First-principles data

- Al4Sb3As in P-43m, no. 215, phosphorus interstitial, ordered alloy, chemical potentials referenced to the elemental phases: r2SCAN+rVV10 with HSE06 band edges (remark: a lower state may be missing; not checked against measurements) formation energy with Fermi level in mid gap 2.15 eV, most stable charge with Fermi level in mid gap -1 e
- orthorhombic PZO, silver-on-zirconium substitution, atoms exchanged with reservoirs of the pure elements: hybrid DFT (HSE06) (remark: a hybrid suits this metal reservoir poorly; not checked against measurements) formation energy with Fermi level in mid gap 9.56 eV, most stable charge with Fermi level in mid gap -3 e, formation energy with Fermi level at valence band top (charge +1) 13.33 eV, formation energy with Fermi level at valence band top (charge 0) 13.42 eV, formation energy with Fermi level at valence band top (charge -1) 13.72 eV, formation energy with Fermi level at valence band top (charge -2) 14.46 eV
- 2H-molybdenum diselenide, palladium interstitial, atoms exchanged with reservoirs of the pure elements: hybrid DFT (HSE06) (remark: a lower state may be missing; a hybrid suits this metal reservoir poorly; not checked against measurements) formation energy with Fermi level in mid gap 1.08 eV, most stable charge with Fermi level in mid gap 0.00 e, formation energy with Fermi level at valence band top (charge 0) 1.08 eV
- galena (PbS) in Fm-3m, I on S's site, with the pure elements as reservoirs: r2SCAN+rVV10 with HSE06 band edges (remark: not checked against measurements) formation energy with Fermi level in mid gap 0.63 eV, most stable charge with Fermi level in mid gap 1 e